α-quartz SiO2(10-10) slab with vicinal silanols at 7.6 per nm², band of the symmetric C-H stretch of CH3 bonded to Si (3 modes per cell) at the reacting site after the step O-H* + SiMe3(NMe2) → O-SiMe3* + HNMe2, supercell cross-section 1.3 nm² / HSE06-D3(BJ) (remark: the product may have lower forms) / mean bond distance of the stretching bonds 1.093 Å
amorphous InGaZnO4 surface carrying 6.9 × 10¹⁴ OH/cm², band of the O-H stretch of OH bonded to two Zn (one mode per cell) at the reacting site before the step O-H* + HfCl4 → O-HfCl3* + HCl, supercell cross-section 1.2 nm² / DFT-PBEsol (remark: one small patch, and a learned potential made the glass) / mean bond distance of the stretching bonds 0.976 Å
clean, 2×1-reconstructed (001) face of silicon, band of the symmetric Ge-H stretch of GeH2 bonded to two Ge (one mode per cell) at the reacting site after the step Ge2H6(g) → Ge2H5* + H* (at the two atoms of one dimer (bare Si and bare Ge)), supercell cross-section 2.4 nm² / DFT-PBEsol (remark: the product may have lower forms) / mean bond distance of the stretching bonds 1.541 Å
hydroxylated α-Al2O3(1-102) with terminal and bridging OH densities of 4.1 and 4.1 nm⁻², band of the O-H stretch of hydrogen-bonded OH bonded to three Al (the higher in wavenumber of 2 such; one mode per cell) at the reacting site after the step O-H* + HfCl4 → O-HfCl3* + HCl, supercell cross-section 1.2 nm² / rev-vdW-DF2 (remark: the product may have lower forms) / mean bond distance of the stretching bonds 1.035 Å
bare iridium (111) substrate, band of the antisymmetric C-H stretch of CH2 bonded to C and Zn (mixed with the antisymmetric C-H stretch of CH3 bonded to C; one mode per cell) at the reacting site after the step ZnEt2 → ZnEt* + Et*, supercell cross-section 1.0 nm² / r2SCAN+rVV10 (remark: the product may have lower forms) / mean bond distance of the stretching bonds 1.095 Å
β-Si3N4(0001) with 6.0 NH2 and 6.0 NH per nm², band of the antisymmetric N-H stretch of weakly hydrogen-bonded NH2 bonded to Hf and Si (the lower in wavenumber of 2 such; one mode per cell) at the reacting site after the step N-H* + N-HfCl3* → (N)2HfCl2* + HCl (earlier: HfCl4 binds at N-H and loses Cl as HCl), 1.5 nm² cell / r2SCAN+rVV10 (remark: the product may have lower forms) / mean bond distance of the stretching bonds 1.019 Å / interatomic force constant along the bond axis, from the Cartesian Hessian 39.2 eV/Å² / H-bond contact distance between H and N 2.28 Å
aminated monoclinic-phase HfO2(001) surface with 3.8 nm⁻² bridging NH2 plus 3.8 nm⁻² bridging OH, band of the Mo-O stretch of O bonded to Mo (one mode per cell) at the reacting site after the step N-H* + MoO2Cl2 → N-MoO2Cl* + HCl, supercell cross-section 1.1 nm² / rev-vdW-DF2 (remark: the product may have lower forms) / mean bond distance of the stretching bonds 1.691 Å
(001)-oriented monoclinic WO3 with a bare surface, band of the antisymmetric Hf-Cl stretch of Cl bonded to Hf (one mode per cell) at the reacting site after the step HfCl4 → HfCl3* + Cl*, supercell cross-section 1.1 nm² / DFT-PBEsol (remark: the product may have lower forms) / mean bond distance of the stretching bonds 2.295 Å
GaN(10-10) with 1 ML NH2 atop surface Ga and 1 ML H atop surface N (one per site), band of the N-H stretch of weakly hydrogen-bonded NH bonded to Ga and Si (one mode per cell) at the reacting site after the step N-H* + SiMe3(NMe2) → N-SiMe3* + HNMe2, supercell cross-section 1.0 nm² / rev-vdW-DF2 (remark: the product may have lower forms) / mean bond distance of the stretching bonds 1.031 Å
AlN(10-10) with 1 ML NH2 atop surface Al and 1 ML H atop surface N (one per site), band of the antisymmetric N-C stretch of CH3 bonded to N (the higher in wavenumber of 2 such; 2 modes per cell) at the reacting site after the step N-H* + Hf(NMe2)4 → N-Hf(NMe2)3* + HNMe2, supercell cross-section 0.9 nm² / DFT-PBEsol (remark: the product may have lower forms) / mean bond distance of the stretching bonds 1.443 Å
Ge(100)-(2×1)-H phase with all dimers doubly occupied as H–Ge–Ge–H, band of the Ge-N stretch of N bonded to two C and Ge (mixed with the skeletal bend at N bonded to two C and Ge; the higher in wavenumber of 2 such; one mode per cell) at the reacting site after the step Ge-H* + Hf(NEtMe)4 → Ge-NEtMe* + HfH(NEtMe)3, supercell cross-section 1.3 nm² / DFT-PBEsol (remark: the product may have lower forms) / mean bond distance of the stretching bonds 1.858 Å
bare aluminum (111) substrate, band of the symmetric Al-Si stretch of Si bonded to three Al and two C (mixed with the motion of the slab's own bonds; one mode per cell) at the reacting site after the step SiMe3* → SiMe2* + Me* (earlier: SiMe3(NMe2) dissociates at its bond to NMe2), supercell cross-section 1.1 nm² / r2SCAN+rVV10 (remark: the product may have lower forms) / mean bond distance of the stretching bonds 2.670 Å / interatomic force constant along the bond axis, from the Cartesian Hessian 2.1 eV/Å² / contribution of the assigned motion to the band 19 %
bare molybdenum (110) substrate, band of the antisymmetric N-H stretch of NH2 bonded to two Mo (2 modes per cell) at the reacting site after the step N2H4 → NH2* + NH2* (N2H4 dissociates at its N-N bond), supercell cross-section 1.1 nm² / r2SCAN+rVV10 (remark: the product may have lower forms) / mean bond distance of the stretching bonds 1.017 Å / interatomic force constant along the bond axis, from the Cartesian Hessian 39.6 eV/Å²
bare ruthenium (0001) substrate, band of the symmetric Ru-C stretch of CH2 bonded to C and three Ru (mixed with the skeletal bend at Ru bonded to C and 9 Ru; 2 modes per cell) at the reacting site after the step ZnEt* → Zn* + Et* (earlier: ZnEt2 dissociates at its bond to Et), supercell cross-section 1.0 nm² / rev-vdW-DF2 (remark: the product may have lower forms) / mean bond distance of the stretching bonds 2.213 Å
4H-SiC(0001) slab with one OH adsorbed on every first-layer Si atom, band of the Si-O stretch of OH bonded to Si (the lower in wavenumber of 2 such; 10 modes per cell) at the reacting site before the step O-H* + HfCl4 → O-HfCl3* + HCl, supercell cross-section 1.0 nm² / rev-vdW-DF2 (remark: an idealized termination) / mean bond distance of the stretching bonds 1.670 Å
bare rhodium (111) substrate, band of the antisymmetric C-H stretch of CH2 bonded to C and Rh (one mode per cell) at the reacting site after the step ZnEt2 → ZnEt* + Et*, supercell cross-section 1.0 nm² / DFT-PBEsol (remark: the product may have lower forms) / mean bond distance of the stretching bonds 1.105 Å